DFT results

compound & symmetry & functional & result \\
\hline
PtSn2Bi2Se2 & C2/m & r2SCAN+rVV10 & field gradient Vzz (Sn) -26.3 ×10²¹ V/m²; field gradient's asymmetry (Sn) 0.33; field gradient Vzz (Bi) 58.8 ×10²¹ V/m²; field gradient's asymmetry (Bi) 0.16; quadrupole coupling size (Bi) 600 MHz; highest NQR line (Bi) 99.8 MHz \\
Mg5ZrAg4 & #123 & r2SCAN meta-GGA & formation energy -0.15 eV/atom \\
Mn2RuSi & #216 & r2SCAN meta-GGA & volume 12.7 Å³/atom \\
C4H4ON2S & #2 & HSE06 hybrid DFT & calculated band gap 3.99 eV \\
K2PbI2F2 & I4/mmm & r2SCAN with spin–orbit coupling & valence spin splitting 0.00 meV; valence spin splitting coefficient α 0.00 eV Å; conduction spin splitting 0.00 meV; conduction spin splitting coefficient α 0.00 eV Å \\
Y2Cu3Au & #44 & r2SCAN meta-GGA & width of hyperbolic range 0.00 eV; mean interband ε2 from 800 to 2500 nm 48 \\
Ca3PdSi3 & #63 & r2SCAN meta-GGA & nearest neighbours (Si–Si) 2.49 Å; nearest neighbours (Pd–Si) 2.53 Å; nearest neighbours (Ca–Si) 3.02 Å \\
CuMg14ZnO16 & #47 & r2SCAN meta-GGA & electron mass (along a) 1.4 m_e; electron mass (along b) 8.7 m_e \\